DFT results

CrO in P42/mmc, -2.4% biaxial strain in the (001) plane | TASK | net magnetization: 0.0 μB per atom